Relaxed structures from a DFT study of Cu on Zr's site in HfZrO4 (P21)

They can include metastable forms and reference structures, such as a clean host or a free molecule. Learned potentials proposed many of the starting structures, and made any amorphous part.

A periodic cell (CuHf16O64Zr15, charge -1, net moment 2 μB), relaxed in HSE06 with forces of up to 0.15 eV/Å left:
96
Lattice="-0.0046 0 10.5321 10.0993 0 5.2652 -0.0023 10.1551 5.266" pbc="T T T"
O 2.187 0.609 1.928
Cu 1.338 2.307 2.337
O 2.821 3.186 3.318
O 0.255 1.355 3.823
O 0.178 6.398 3.843
O 5.263 1.261 3.857
O 0.042 3.936 4.172
O 2.905 0.686 4.568
O 7.936 0.728 4.58
O 2.847 5.8 4.558
Hf 3.825 2.521 5.07
Hf 1.177 0.044 5.415
Hf 6.241 0.003 5.448
Hf 1.151 5.087 5.429
O 2.174 3.277 5.981
O 7.196 3.254 5.953
O 2.191 8.351 5.962
O 4.855 1.267 6.476
O 9.975 1.301 6.49
O 4.857 6.345 6.461
O 4.846 3.813 6.685
O 2.175 0.727 7.19
O 7.243 0.731 7.19
O 2.159 5.807 7.205
O 7.211 5.778 7.184
Zr 1.175 2.56 7.743
Zr 6.217 2.55 7.725
Zr 1.183 7.637 7.727
Zr 6.252 7.589 7.731
Zr 3.87 0.002 8.062
Zr 8.968 0.066 8.063
Zr 3.844 5.083 8.073
Zr 8.951 5.053 8.061
Zr 3.919 10.132 8.085
O 2.871 3.254 8.631
O 7.89 3.255 8.605
O 2.894 8.302 8.6
O 7.923 8.367 8.594
O 0.178 1.295 9.125
O 5.238 1.266 9.125
O 5.205 6.346 9.105
O 0.17 6.373 9.119
O 0.194 3.825 9.317
O 5.224 3.809 9.332
O 0.199 8.925 9.307
O 5.242 8.875 9.341
O 2.864 0.735 9.825
O 7.949 0.723 9.822
O 2.848 5.78 9.85
O 7.869 5.869 9.809
Hf 8.942 2.566 10.347
Hf 8.913 7.631 10.346
Hf 3.869 2.534 10.38
Hf 3.857 7.598 10.374
Hf 1.17 0.007 10.679
Hf 6.226 5.081 10.694
Hf 1.145 5.045 10.758
O 7.247 3.289 11.247
O 7.231 8.347 11.239
O 2.184 8.372 11.229
O 2.172 3.23 11.277
O 4.863 1.26 11.746
O 9.915 1.299 11.739
O 4.86 6.338 11.729
O 9.897 6.368 11.736
O 4.869 3.8 11.946
O 9.915 8.911 11.928
O 9.921 3.827 11.997
O 4.875 8.882 11.961
O 7.226 0.736 12.45
O 2.163 5.826 12.459
O 7.219 5.796 12.456
Zr 6.236 2.553 13.002
Zr 1.166 7.649 12.984
Zr 6.237 7.609 13.008
Zr 8.916 0.034 13.333
Zr 3.799 5.023 13.322
Zr 8.915 5.098 13.341
O 7.911 3.278 13.898
O 2.869 8.345 13.871
O 7.933 8.352 13.861
O 5.197 6.329 14.363
O 5.186 3.794 14.588
O 0.182 8.914 14.57
O 5.238 8.88 14.599
O 7.889 5.834 15.091
Hf 3.869 7.6 15.614
Hf 8.926 7.639 15.611
Hf 8.942 2.576 15.665
Hf 6.209 5.067 15.963
Hf 6.243 10.151 15.961
O 7.244 8.354 16.502
O 9.913 6.392 17.006
O 9.823 3.864 17.144
O 4.89 8.878 17.218
O 9.915 8.927 17.193

A periodic cell (CuHf16O64Zr15, charge -2, net moment 1 μB), relaxed in HSE06 with forces of up to 0.14 eV/Å left:
96
Lattice="-0.0046 0 10.5321 10.0993 0 5.2652 -0.0023 10.1551 5.266" pbc="T T T"
O 2.198 0.362 1.918
Cu 1.374 2.367 2.396
O 2.863 3.214 3.348
O 0.186 6.409 3.842
O 0.242 1.348 3.878
O 5.265 1.272 3.866
O 0.026 3.959 4.178
O 2.908 0.687 4.576
O 7.93 0.72 4.572
O 2.863 5.778 4.564
Hf 3.836 2.534 5.064
Hf 6.237 0.007 5.447
Hf 1.166 0.064 5.412
Hf 1.153 5.096 5.434
O 7.177 3.232 5.945
O 2.13 8.216 5.894
O 2.167 3.268 5.976
O 4.853 1.265 6.484
O 9.98 1.314 6.496
O 4.859 6.34 6.461
O 4.844 3.814 6.687
O 2.165 0.726 7.194
O 7.245 0.732 7.189
O 2.147 5.777 7.22
O 7.211 5.782 7.186
Zr 6.217 2.546 7.725
Zr 1.175 2.57 7.746
Zr 1.193 7.649 7.71
Zr 6.247 7.594 7.73
Zr 3.866 0.011 8.063
Zr 8.994 0.1 8.061
Zr 3.842 5.081 8.078
Zr 8.953 5.061 8.059
Zr 3.89 10.113 8.079
O 2.882 3.245 8.617
O 7.89 3.259 8.601
O 2.921 8.236 8.592
O 7.925 8.363 8.588
O 0.175 1.304 9.131
O 5.234 1.267 9.126
O 5.215 6.34 9.103
O 0.171 6.382 9.116
O 0.211 3.828 9.303
O 5.224 3.811 9.34
O 0.207 8.931 9.296
O 5.246 8.87 9.342
O 2.857 0.741 9.829
O 7.933 0.73 9.822
O 7.868 5.878 9.811
O 2.859 5.771 9.856
Hf 8.946 2.567 10.347
Hf 8.917 7.638 10.346
Hf 3.847 2.551 10.388
Hf 3.858 7.591 10.377
Hf 1.175 0.002 10.714
Hf 6.234 0.002 10.694
Hf 6.232 5.08 10.697
Hf 1.149 5.047 10.761
O 7.25 3.289 11.248
O 7.227 8.345 11.233
O 2.184 8.377 11.218
O 2.179 3.265 11.285
O 4.853 1.267 11.745
O 4.87 6.338 11.725
O 9.89 6.369 11.738
O 9.902 1.311 11.762
O 9.893 8.91 11.922
O 4.879 3.8 11.953
O 9.92 3.832 11.992
O 4.875 8.885 11.962
O 7.217 0.732 12.451
O 2.165 5.841 12.464
O 7.225 5.798 12.46
Zr 6.236 2.552 13.012
Zr 6.244 7.617 13.008
Zr 1.163 7.669 12.977
Zr 8.917 0.042 13.338
Zr 3.796 5.01 13.332
Zr 8.925 5.102 13.338
O 7.922 3.278 13.897
O 2.88 8.347 13.857
O 7.935 8.363 13.861
O 5.202 6.334 14.362
O 5.218 3.805 14.591
O 0.179 8.925 14.561
O 5.238 8.885 14.592
O 7.892 5.843 15.091
Hf 3.867 7.588 15.605
Hf 8.93 7.651 15.603
Hf 8.952 2.573 15.672
Hf 6.219 5.063 15.965
O 7.24 8.354 16.498
O 9.928 6.425 17.008
O 9.735 3.934 17.074
O 4.876 8.867 17.203
O 9.91 8.945 17.182

A periodic cell (CuHf16O64Zr15, charge -3), relaxed in HSE06 with forces of up to 0.15 eV/Å left:
96
Lattice="-0.0046 0 10.5321 10.0993 0 5.2652 -0.0023 10.1551 5.266" pbc="T T T"
O 2.101 0.272 1.97
Cu 1.982 2.167 2.301
O 2.927 3.393 3.447
O 0.191 6.399 3.832
O 5.234 1.294 3.868
O 0.135 1.25 3.979
O 0.011 3.948 4.189
O 7.873 0.729 4.537
O 2.893 0.696 4.598
O 2.867 5.832 4.573
Hf 3.86 2.565 5.068
Hf 1.134 0.067 5.414
Hf 1.165 5.075 5.414
Hf 6.218 0.018 5.454
O 2.123 8.221 5.896
O 7.184 3.227 5.955
O 2.164 3.256 5.979
O 9.815 1.193 6.428
O 4.839 1.273 6.491
O 4.862 6.348 6.464
O 4.849 3.822 6.672
O 2.14 0.714 7.208
O 7.202 0.71 7.199
O 2.153 5.77 7.208
O 7.222 5.784 7.196
Zr 6.215 2.536 7.725
Zr 1.189 7.641 7.706
Zr 6.24 7.599 7.73
Zr 1.175 2.567 7.754
Zr 8.975 5.03 8.05
Zr 3.843 0.024 8.071
Zr 8.991 0.087 8.065
Zr 3.849 5.091 8.073
Zr 3.867 10.122 8.095
O 2.915 3.237 8.572
O 7.889 3.247 8.596
O 2.92 8.24 8.592
O 7.916 8.352 8.588
O 0.166 1.302 9.141
O 5.207 1.274 9.121
O 0.163 6.371 9.102
O 5.224 6.352 9.104
O 0.231 3.825 9.292
O 5.237 3.824 9.334
O 0.205 8.891 9.297
O 5.23 8.89 9.339
O 7.853 0.743 9.811
O 2.853 5.813 9.821
O 7.874 5.863 9.814
O 2.827 0.756 9.86
Hf 8.947 2.544 10.342
Hf 8.913 7.617 10.346
Hf 3.863 2.563 10.377
Hf 3.851 7.6 10.372
Hf 6.205 0.007 10.699
Hf 6.238 5.082 10.702
Hf 1.155 5.06 10.755
O 2.267 3.406 11.169
O 7.216 8.347 11.222
O 2.174 8.376 11.215
O 7.248 3.291 11.255
O 9.901 6.339 11.721
O 4.888 6.358 11.714
O 4.834 1.268 11.751
O 9.875 1.312 11.805
O 9.873 8.851 11.931
O 4.896 3.816 11.966
O 9.93 3.822 11.99
O 4.855 8.896 11.966
O 2.187 5.887 12.448
O 7.196 0.721 12.451
O 7.234 5.81 12.463
Zr 6.241 2.56 13.017
Zr 6.238 7.634 13.001
Zr 1.157 7.675 12.971
Zr 8.9 0.049 13.348
Zr 3.826 5.065 13.344
Zr 8.934 5.085 13.332
O 7.942 3.266 13.885
O 2.868 8.364 13.866
O 7.921 8.352 13.868
O 5.221 6.363 14.375
O 5.294 3.825 14.591
O 0.156 8.922 14.569
O 5.223 8.902 14.591
O 7.904 5.828 15.096
Hf 3.861 7.611 15.617
Hf 8.925 7.637 15.604
Hf 8.963 2.57 15.684
Hf 6.235 5.072 15.977
Hf 1.119 10.154 15.989
O 7.224 8.345 16.492
O 9.741 3.935 17.048
O 9.923 6.431 17.014
O 4.855 8.87 17.212
O 9.889 8.946 17.179

A periodic cell (CuHf16O64Zr15, charge +3), relaxed in DD-RSH-CAM with forces of up to 0.12 eV/Å left:
96
Lattice="-0.0046 0 10.5321 10.0993 0 5.2652 -0.0023 10.1551 5.266" pbc="T T T"
O 1.85 0.487 1.923
O 0.702 1.177 2.307
Cu 1.309 3.376 2.478
O 2.845 3.338 3.378
O 0.127 6.238 3.849
O 5.214 1.255 3.879
O 0.264 3.645 4.028
O 2.772 0.779 4.497
O 2.808 5.889 4.527
O 7.904 0.79 4.573
Hf 3.831 2.526 5.12
Hf 1.189 5.043 5.445
Hf 6.218 0.027 5.461
O 7.306 3.334 6.042
O 2.263 8.355 6.021
O 2.245 3.335 6.059
O 9.974 1.097 6.434
O 4.851 1.282 6.49
O 4.89 6.347 6.46
O 4.901 3.811 6.725
O 2.236 0.736 7.218
O 7.202 0.796 7.178
O 2.192 5.835 7.175
O 7.253 5.868 7.167
Zr 1.177 2.514 7.708
Zr 1.215 7.605 7.732
Zr 6.216 7.604 7.737
Zr 6.22 2.562 7.768
Zr 8.857 5.046 8.046
Zr 3.91 0.013 8.11
Zr 3.842 5.049 8.069
Zr 3.898 10.125 8.145
O 2.801 3.286 8.708
O 7.876 3.326 8.683
O 2.833 8.39 8.682
O 7.826 8.397 8.704
O 0.13 1.21 9.034
O 0.167 6.414 9.115
O 5.196 6.351 9.103
O 5.247 1.286 9.176
O 0.158 3.821 9.329
O 5.186 8.914 9.349
O 0.103 9.063 9.348
O 5.184 3.81 9.364
O 8.018 0.761 9.72
O 2.833 5.838 9.812
O 7.849 5.829 9.806
O 2.863 0.781 9.877
Hf 3.845 2.555 10.422
Hf 8.83 2.554 10.411
Hf 8.877 7.538 10.401
Hf 3.872 7.577 10.364
Hf 6.243 0.018 10.723
Hf 1.163 5.102 10.666
Hf 6.202 5.059 10.701
Hf 1.29 10.009 10.813
O 7.227 3.299 11.294
O 2.22 8.282 11.331
O 2.194 3.36 11.404
O 7.348 8.507 11.401
O 10.052 1.271 11.507
O 4.87 6.344 11.736
O 9.927 6.297 11.738
O 4.809 1.258 11.807
O 9.95 8.781 11.928
O 4.886 3.809 11.987
O 9.895 3.782 11.95
O 4.873 8.883 11.971
O 7.279 0.823 12.401
O 7.243 5.854 12.421
O 2.174 5.793 12.463
Zr 6.194 2.554 13.041
Zr 6.161 7.571 13.001
Zr 1.183 7.526 13.069
Zr 8.695 9.855 13.2
Zr 3.861 5.073 13.345
Zr 8.908 5.114 13.333
O 7.871 3.32 13.927
O 7.854 8.251 13.949
O 2.77 8.473 13.982
O 5.205 6.334 14.377
O 5.184 3.795 14.631
O 0.103 8.763 14.59
O 5.235 8.886 14.615
O 7.907 5.831 15.097
Hf 8.883 2.576 15.573
Hf 3.898 7.593 15.643
Hf 8.932 7.622 15.689
Hf 1.245 9.947 15.754
Hf 6.24 5.063 15.973
O 7.303 8.453 16.574
O 9.926 6.333 16.995
O 9.951 3.779 17.249
O 4.904 8.904 17.246
O 9.963 8.854 17.291
Zr 8.843 10.082 18.591

A periodic cell (CuHf16O64Zr15, charge +3), relaxed in DD-RSH-CAM with forces of up to 0.22 eV/Å left:
96
Lattice="-0.0046 0 10.5321 10.0993 0 5.2652 -0.0023 10.1551 5.266" pbc="T T T"
O 1.913 0.553 1.871
O 0.74 1.177 2.287
Cu 1.242 3.298 2.554
O 2.904 3.326 3.388
O 5.223 1.254 3.865
O 0.118 6.245 3.852
O 0.12 3.695 4.152
O 2.771 0.78 4.489
O 2.783 5.902 4.523
O 7.91 0.794 4.575
Hf 3.837 2.546 5.098
Hf 6.227 0.027 5.453
Hf 1.154 5.033 5.453
O 2.235 3.336 6.046
O 7.269 3.318 6.015
O 2.277 8.349 6.043
O 10.009 1.098 6.413
O 4.859 1.268 6.47
O 4.88 6.346 6.472
O 4.878 3.812 6.696
O 2.245 0.727 7.208
O 7.223 0.807 7.162
O 2.177 5.832 7.184
O 7.239 5.847 7.185
Zr 1.189 2.51 7.707
Zr 6.23 2.568 7.72
Zr 1.216 7.603 7.741
Zr 6.214 7.59 7.76
Zr 3.914 0.008 8.089
Zr 3.826 5.04 8.06
Zr 8.855 5.015 8.061
Zr 3.9 10.126 8.148
O 2.843 3.256 8.693
O 7.858 3.304 8.674
O 2.818 8.407 8.696
O 7.81 8.418 8.724
O 0.146 1.211 9.031
O 5.169 6.349 9.11
O 0.159 6.418 9.135
O 5.278 1.276 9.152
O 0.202 3.817 9.338
O 5.233 3.82 9.32
O 0.1 9.06 9.348
O 5.181 8.906 9.361
O 8.023 0.739 9.717
O 2.809 5.842 9.805
O 7.821 5.86 9.811
O 2.892 0.785 9.861
Hf 3.988 2.51 10.335
Hf 8.805 2.554 10.443
Hf 8.873 7.541 10.403
Hf 3.861 7.569 10.369
Hf 6.189 5.08 10.702
Hf 1.098 5.167 10.657
Hf 1.296 10.007 10.811
O 2.233 3.325 11.297
O 7.197 3.331 11.307
O 2.215 8.262 11.349
O 7.376 8.529 11.438
O 10.076 1.284 11.491
O 9.907 6.297 11.748
O 4.86 1.244 11.786
O 4.856 6.342 11.75
O 4.824 3.795 11.944
O 9.976 8.787 11.931
O 9.892 3.779 12.011
O 4.876 8.871 11.977
O 7.316 0.853 12.385
O 2.148 5.718 12.448
O 7.226 5.853 12.434
Zr 6.197 2.566 13.042
Zr 6.152 7.566 13.013
Zr 1.171 7.521 13.079
Zr 8.685 9.835 13.177
Zr 8.897 5.111 13.337
Zr 3.849 5.052 13.386
O 7.89 3.325 13.928
O 7.839 8.251 13.968
O 2.737 8.503 14.012
O 5.197 6.34 14.394
O 5.235 3.804 14.611
O 0.097 8.76 14.591
O 5.227 8.883 14.619
O 7.914 5.834 15.113
Hf 8.902 2.595 15.59
Hf 3.904 7.589 15.656
Hf 8.927 7.648 15.694
Hf 1.287 9.924 15.73
Hf 6.241 5.07 15.977
Hf 6.276 10.152 15.99
O 7.302 8.444 16.597
O 9.911 6.377 17.016
O 9.876 3.815 17.172
O 4.91 8.894 17.26
O 9.965 8.871 17.301
Zr 8.848 10.097 18.614

A periodic cell (CuHf16O64Zr15, charge +1, net moment 2 μB), relaxed in DD-RSH-CAM with forces of up to 0.25 eV/Å left:
96
Lattice="-0.0046 0 10.5321 10.0993 0 5.2652 -0.0023 10.1551 5.266" pbc="T T T"
O 2.136 0.651 1.911
Cu 1.007 2.173 2.219
O 0.165 1.356 3.731
O 0.173 6.389 3.827
O 5.238 1.265 3.865
O 0.019 3.942 4.241
O 2.847 0.833 4.503
O 7.911 0.757 4.541
Hf 3.933 2.437 5.257
Hf 1.204 0.026 5.402
Hf 1.17 5.089 5.444
O 2.241 3.312 5.918
O 7.208 3.264 5.97
O 2.209 8.331 5.981
O 9.912 1.214 6.401
O 4.872 6.311 6.449
O 4.919 1.224 6.503
O 4.877 3.767 6.758
O 2.262 0.809 7.146
O 7.261 0.736 7.177
O 2.204 5.835 7.191
O 7.228 5.781 7.171
Zr 1.182 7.619 7.741
Zr 1.196 2.535 7.753
Zr 6.277 2.528 7.759
Zr 6.25 7.568 7.757
Zr 8.963 5.026 8.087
Zr 3.844 5.074 8.096
Zr 3.866 10.139 8.078
O 7.901 3.274 8.624
O 2.842 8.371 8.642
O 7.882 8.397 8.635
O 2.819 3.304 8.758
O 0.161 1.286 9.065
O 5.233 1.257 9.131
O 5.183 6.337 9.107
O 0.165 6.36 9.135
O 5.256 3.796 9.346
O 0.172 8.922 9.343
O 0.176 3.811 9.402
O 5.193 8.881 9.371
O 7.918 0.731 9.813
O 2.846 0.78 9.819
O 2.813 5.825 9.832
O 7.866 5.878 9.784
Hf 3.991 2.486 10.339
Hf 8.932 2.546 10.37
Hf 3.842 7.605 10.379
Hf 8.925 7.603 10.356
Hf 1.107 5.125 10.737
Hf 6.261 5.072 10.703
Hf 6.271 10.111 10.696
O 7.275 3.312 11.272
O 7.267 8.364 11.269
O 2.225 8.453 11.265
O 2.331 3.296 11.547
O 9.973 1.281 11.686
O 4.882 6.344 11.735
O 9.912 6.346 11.742
O 4.879 1.246 11.754
O 4.904 3.809 11.957
O 4.898 8.866 11.998
O 9.937 8.867 11.957
O 9.971 3.804 12.064
O 7.255 0.781 12.439
O 7.248 5.828 12.445
O 2.212 5.936 12.379
Zr 6.228 2.532 13.014
O 2.518 3.337 12.985
Zr 1.171 7.65 13.002
Zr 6.26 7.617 13.018
Zr 3.877 5.171 13.247
Zr 8.911 0.002 13.318
Zr 8.91 5.086 13.344
Zr 3.866 10.117 13.346
Zr 8.919 10.152 13.326
O 7.844 3.333 13.932
O 2.84 8.385 13.915
O 7.913 8.363 13.906
O 5.227 6.339 14.359
O 4.961 3.791 14.603
O 0.155 8.899 14.587
O 5.217 8.874 14.637
O 2.829 5.798 15.007
O 7.876 5.844 15.091
Hf 8.903 2.547 15.635
Hf 3.874 7.573 15.64
Hf 8.91 7.631 15.636
Hf 1.201 10.091 15.936
Hf 6.218 5.045 15.974
Hf 6.259 10.113 15.993
O 7.261 8.369 16.547
O 9.907 6.357 17.006
O 9.945 3.756 17.241
O 9.931 8.902 17.219
O 4.891 8.856 17.26

A periodic cell (CuHf16O64Zr15, net moment 1 μB), relaxed in DD-RSH-CAM with forces of up to 0.12 eV/Å left:
96
Lattice="-0.0046 0 10.5321 10.0993 0 5.2652 -0.0023 10.1551 5.266" pbc="T T T"
O 2.216 0.704 1.901
Cu 1.149 2.285 2.183
O 2.618 3.205 3.281
O 0.194 1.376 3.724
O 5.224 1.273 3.819
O 0.173 6.395 3.831
O 0.003 3.961 4.237
O 2.897 0.708 4.549
O 7.915 0.755 4.539
O 2.848 5.805 4.522
Hf 3.887 2.47 5.152
Hf 1.205 0.018 5.399
Hf 1.161 5.095 5.445
O 2.212 3.296 5.899
O 7.241 3.286 5.981
O 2.213 8.35 5.978
O 9.983 1.256 6.409
O 4.901 1.246 6.453
O 4.878 6.326 6.451
O 4.879 3.781 6.729
O 2.222 0.766 7.153
O 7.275 0.758 7.161
O 2.189 5.821 7.194
O 7.238 5.803 7.178
Zr 1.182 2.529 7.738
Zr 1.175 7.611 7.743
Zr 6.258 7.582 7.74
Zr 6.242 2.529 7.753
Zr 8.956 0.038 8.057
Zr 8.955 5.039 8.083
Zr 3.849 5.066 8.081
Zr 3.876 10.125 8.061
O 2.843 3.272 8.62
O 7.862 3.297 8.635
O 2.863 8.331 8.618
O 7.903 8.391 8.619
O 0.163 1.285 9.063
O 5.22 1.256 9.09
O 5.196 6.341 9.099
O 0.154 6.367 9.101
O 0.182 8.924 9.333
O 0.145 3.819 9.38
O 5.198 3.801 9.376
O 5.222 8.877 9.352
O 2.857 0.728 9.791
O 7.918 0.75 9.793
O 2.836 5.794 9.838
O 7.856 5.888 9.799
Hf 8.924 7.618 10.349
Hf 3.861 2.501 10.372
Hf 8.932 2.549 10.35
Hf 3.86 7.597 10.364
Hf 6.246 5.071 10.694
Hf 6.26 10.128 10.693
Hf 1.183 5.006 10.766
O 2.174 3.198 11.269
O 7.254 3.315 11.266
O 2.214 8.393 11.251
O 7.269 8.375 11.259
O 4.893 1.25 11.709
O 9.953 1.276 11.681
O 4.876 6.337 11.733
O 9.91 6.361 11.73
O 4.832 3.784 12.008
O 9.96 3.809 12.046
O 4.906 8.872 11.975
O 9.946 8.893 11.954
O 7.258 0.768 12.428
O 2.207 5.84 12.442
O 7.236 5.823 12.45
Zr 6.235 2.533 12.996
Zr 1.181 7.623 12.988
Zr 6.273 7.624 13.01
Zr 8.919 0.003 13.308
Zr 3.887 5.147 13.308
Zr 8.912 5.084 13.347
Zr 3.869 10.129 13.318
O 7.861 3.31 13.918
O 2.862 8.348 13.886
O 7.925 8.374 13.895
O 5.224 6.355 14.361
O 5.09 3.81 14.618
O 0.173 8.905 14.583
O 5.226 8.88 14.614
O 7.878 5.843 15.087
Hf 8.917 2.542 15.644
Hf 3.88 7.595 15.636
Hf 8.934 7.611 15.628
Hf 1.205 10.113 15.938
Hf 6.228 5.05 15.978
Hf 6.252 10.135 15.959
O 7.269 8.371 16.526
O 9.931 6.325 16.996
O 4.898 8.86 17.234
O 9.937 8.886 17.213
O 9.943 3.749 17.287

A periodic cell (CuHf16O64Zr15, charge -1, net moment 2 μB), relaxed in DD-RSH-CAM with forces of up to 0.17 eV/Å left:
96
Lattice="-0.0046 0 10.5321 10.0993 0 5.2652 -0.0023 10.1551 5.266" pbc="T T T"
O 2.223 0.671 1.913
Cu 1.344 2.289 2.316
O 2.769 3.189 3.33
O 5.247 1.253 3.829
O 0.258 1.367 3.783
O 0.157 6.395 3.816
O 0.01 3.95 4.203
O 2.824 5.809 4.542
O 2.894 0.691 4.558
O 7.92 0.751 4.563
Hf 3.809 2.5 5.069
Hf 1.189 0.03 5.415
Hf 1.147 5.073 5.438
O 2.192 3.299 5.998
O 7.218 3.276 5.971
O 2.21 8.359 5.976
O 4.875 6.34 6.437
O 4.878 1.26 6.452
O 10.018 1.306 6.474
O 4.862 3.808 6.708
O 2.197 0.754 7.175
O 7.273 0.762 7.169
O 2.182 5.831 7.19
O 7.233 5.805 7.166
Zr 1.181 2.547 7.749
Zr 6.217 2.539 7.725
Zr 1.183 7.621 7.729
Zr 6.256 7.578 7.736
Zr 8.973 0.062 8.056
Zr 8.942 5.04 8.063
Zr 3.84 5.066 8.071
Zr 3.913 10.12 8.081
O 2.848 3.276 8.649
O 7.86 3.281 8.621
O 2.869 8.325 8.611
O 7.901 8.39 8.611
O 0.165 1.284 9.106
O 5.224 1.254 9.098
O 5.186 6.337 9.077
O 0.146 6.368 9.092
O 0.172 3.815 9.348
O 0.181 8.927 9.326
O 5.202 3.8 9.358
O 5.221 8.872 9.361
O 2.85 0.748 9.806
O 7.939 0.747 9.803
O 2.828 5.797 9.836
O 7.842 5.893 9.793
Hf 8.934 2.561 10.35
Hf 8.905 7.616 10.35
Hf 3.86 2.516 10.383
Hf 3.854 7.585 10.372
Hf 6.23 5.07 10.694
Hf 6.244 10.145 10.709
Hf 1.153 5.023 10.76
O 2.204 8.386 11.243
O 2.179 3.224 11.306
O 7.263 3.309 11.265
O 7.251 8.37 11.255
O 4.889 1.251 11.72
O 9.936 1.294 11.714
O 4.877 6.332 11.703
O 9.912 6.364 11.716
O 4.878 3.788 11.971
O 9.94 3.818 12.027
O 4.894 8.875 11.986
O 9.939 8.91 11.952
O 7.253 0.759 12.432
O 2.182 5.838 12.445
O 7.24 5.818 12.443
Zr 6.243 2.538 13.005
Zr 1.168 7.637 12.984
Zr 6.241 7.595 13.01
Zr 8.915 0.018 13.331
Zr 3.787 4.997 13.325
Zr 8.909 5.084 13.338
Zr 3.863 10.145 13.317
O 7.889 3.301 13.917
O 2.848 8.366 13.884
O 7.911 8.382 13.877
O 5.178 6.317 14.338
O 5.159 3.784 14.609
O 0.164 8.907 14.595
O 5.219 8.871 14.62
O 7.867 5.855 15.076
Hf 3.862 7.581 15.611
Hf 8.922 7.626 15.608
Hf 8.938 2.561 15.676
Hf 1.184 10.143 15.949
Hf 6.21 5.052 15.96
Hf 6.25 10.137 15.958
O 7.266 8.373 16.517
O 9.933 6.381 16.981
O 9.853 3.845 17.187
O 4.909 8.87 17.241
O 9.931 8.919 17.214

A periodic cell (CuHf16O64Zr15, charge -2, net moment 1 μB), relaxed in DD-RSH-CAM:
96
Lattice="-0.0046 0 10.5321 10.0993 0 5.2652 -0.0023 10.1551 5.266" pbc="T T T"
O 2.228 0.43 1.896
Cu 1.358 2.367 2.406
O 2.849 3.245 3.379
O 5.247 1.267 3.841
O 0.166 6.398 3.816
O 0.212 1.33 3.869
O 0.004 3.955 4.197
O 2.888 0.703 4.56
O 7.908 0.743 4.557
O 2.842 5.798 4.55
Hf 3.83 2.519 5.067
Hf 1.17 0.048 5.414
Hf 1.156 5.078 5.436
O 2.152 8.241 5.918
O 2.183 3.286 5.994
O 7.198 3.254 5.964
O 4.877 6.337 6.436
O 4.874 1.258 6.464
O 9.982 1.292 6.474
O 4.864 3.809 6.709
O 2.185 0.75 7.178
O 7.268 0.755 7.173
O 2.169 5.797 7.204
O 7.234 5.808 7.17
Zr 6.219 2.532 7.725
Zr 1.193 7.629 7.712
Zr 6.25 7.584 7.733
Zr 1.178 2.551 7.754
Zr 8.99 0.077 8.059
Zr 8.945 5.048 8.056
Zr 3.843 5.07 8.072
Zr 3.888 10.107 8.075
O 2.865 3.268 8.629
O 7.867 3.282 8.615
O 2.894 8.267 8.602
O 7.903 8.383 8.604
O 0.159 1.292 9.114
O 5.219 1.258 9.099
O 5.197 6.335 9.075
O 0.149 6.371 9.086
O 0.196 3.816 9.325
O 0.191 8.92 9.316
O 5.205 3.805 9.361
O 5.227 8.867 9.362
O 2.84 0.761 9.809
O 7.91 0.751 9.803
O 2.842 5.791 9.836
O 7.847 5.895 9.796
Hf 8.914 7.622 10.348
Hf 3.846 2.535 10.388
Hf 8.934 2.552 10.354
Hf 3.854 7.583 10.373
Hf 6.235 5.071 10.696
Hf 6.237 10.15 10.709
Hf 1.159 5.029 10.758
O 2.202 8.392 11.233
O 7.247 8.366 11.246
O 2.206 3.283 11.29
O 7.265 3.31 11.265
O 4.877 1.262 11.724
O 9.919 1.302 11.745
O 4.891 6.338 11.695
O 9.908 6.355 11.715
O 9.916 8.897 11.945
O 4.894 3.794 11.978
O 9.941 3.821 12.016
O 4.892 8.88 11.986
O 7.24 0.753 12.437
O 7.246 5.821 12.447
O 2.187 5.854 12.449
Zr 6.243 2.538 13.014
Zr 6.245 7.604 13.007
Zr 1.166 7.652 12.978
Zr 8.915 0.028 13.339
Zr 3.792 4.995 13.336
Zr 8.919 5.083 13.335
Zr 3.859 10.154 13.322
O 7.902 3.299 13.911
O 2.857 8.369 13.871
O 7.912 8.38 13.875
O 5.186 6.329 14.34
O 5.207 3.799 14.613
O 0.161 8.914 14.583
O 5.221 8.879 14.613
O 7.876 5.858 15.077
Hf 3.863 7.577 15.603
Hf 8.926 7.635 15.601
Hf 8.95 2.56 15.678
Hf 6.225 5.053 15.963
Hf 1.183 10.143 15.983
Hf 6.234 10.146 15.958
O 7.26 8.373 16.512
O 9.949 6.416 16.982
O 9.764 3.913 17.105
O 4.895 8.862 17.228
O 9.925 8.935 17.205
